* silicon-doped Pca2_1 ZrO2 (6.25% of cation sites) with the dopants filling neighbouring cation planes perpendicular to the polar c axis successively, no external stress, supercell composition Zr30Si2O64: PBEsol (remark: not checked against measurements) tr(ε∞)/3 5.38
* Ti (space group P6_3/mmc), B atoms dispersed at random in the lattice interstices, defect-to-lattice-site ratio 12.0:100: r2SCAN on PBEsol geometries (remark: the lattice partly rebuilt itself on relaxing; a cell changed shape, which a film might not allow) N(EF) 1.0 states/(eV atom)
* Ta3N5 (space group Cmcm), C replacing Ta, 8f position, CN = 6 (N), average neighbour distance 2.09 Å: r2SCAN with HSE06 band edges (remark: this method missed its lab check) (−1/+3) charge transition level above the VBM 0.86 eV, (−1/+3) charge transition level below the CBM 1.41 eV
* reaction 37/2 Mo(s) + Mo(C6H6)(CO)3(g) → 9 Mo2C(s) + 3/2 MoO2(s) + 3 H2(g): optB88-vdW//rev-vdW-DF2 (remark: this method missed its lab check, putting depositions too far uphill) ΔE_rxn (electronic) -9.96 eV, reaction free energy at 200 °C with each gas at 1 bar -11.28 eV, reaction free energy at 300 °C with each gas at 1 bar -11.36 eV, reaction free energy at 400 °C with each gas at 1 bar -11.47 eV
* excess Rh atom in a SiC:H dielectric with 42% H, charge state q = +1, electron chemical potential at midgap, average over the cells' most stable sites: DD-PBE0 on r2SCAN geometries (remark: not checked against measurements; the glass is a bond-switching model) solution energy relative to an isolated Rh atom -3.39 eV
* the gas-phase dissociation Me-amd → CH3NCCH3 + NMe, parent molecule: the neutral radical of the N,N'-dimethylacetamidinato ligand: CCSD(T)//ωB97X-D3(BJ) (remark: not checked against measurements) bond dissociation energy at 0 K 3.42 eV
* clean TiN (100) facet, reaction Ru(tmm)(CO)3 → Ru(tmm)(CO)2* + CO* (Ru(tmm)(CO)3 = tricarbonyl(trimethylenemethane)ruthenium) at a full inhibitor layer of N,N-dimethylaniline (bound by PhNMe2 → C8H10N* + ½ H2; 2.2 per nm²), less one molecule per cell,, slab cell with a surface area of 1.78 nm²: r2SCAN+rVV10 (remark: its electronic state is in doubt) dTS(Ru–C), reacting atoms 2.60 Å, dTS(Ru–Ti), reacting atoms 3.13 Å, dTS(C–Ti), reacting atoms 2.24 Å
* wurtzite ZnO (space group P63mc), vacancy of O next to interstitial H, net spin 1 μB at charge +2 and 0 μB at charge +1, in a metastable form at charge +1: r2SCAN (remark: one charge is never the lowest (negative U); the pair isn't bound at some charges; one charge would lose its carrier to a band; from an extrapolated curve; such values missed their lab check) reorganization energy in charge state +2, from the optimized geometry of charge state +1 0.76 eV, Huang–Rhys factor on the q = +2 potential energy surface, starting from the q = +1 structure 51
* the reaction CH2CH* → C2H2* + H* on Ru(10-15): rev-vdW-DF2 breaking C-H bond distance at the TS 1.41 Å, imaginary frequency of the transition state (magnitude, rigid slab) 627 cm^-1, net adsorbate charge at the transition state from Bader analysis -0.59 e, ZPE difference between transition state and initial state -0.05 eV
* polar orthorhombic (Pca21) HfO2 with Al on 18.8% of the cation sites and compensating vacancies on 4.69% of the O sites, stress-free, one quasi-random Hf26Al6O61 cell: r2SCAN+rVV10 (remark: the polar phase is strongly distorted) mean static dielectric constant at fixed strain 25.7, long-axis (a) static dielectric constant, strain-clamped 18.5, static dielectric tensor component ε22 at constant strain 24.5, polar-axis (c) static dielectric constant, strain-clamped 34.2
* Ca-doped tetragonal (P42/nmc) ZrO2 with Ca on 3.12% of cation sites and compensating vacancies on 1.56% of O sites, Zr31CaO63 SQS supercell, one configuration, matched to the polar phase's (001) plane at -3% biaxial strain, own lowest-energy orientation: r2SCAN+rVV10 effective coordination number of calcium 6.7, mean bond length at Ca sites 2.293 Å, effective coordination number of zirconium 6.6, mean bond length at Zr sites 2.138 Å, effective coordination number of oxygen 3.4, mean bond length at O sites 2.141 Å
* single ruthenium solute atom on a substitutional site 3.8 Å below the (100) surface of iridium: BEEF-vdW on rescaled rev-vdW-DF2 geometries (remark: the same calculation in rev-vdW-DF2 missed its lab check on pure metals; the real surface reconstructs, unlike this one) reaction energy ΔE for host + Ru(s) → Ru-substituted host + Ir(s) -0.10 eV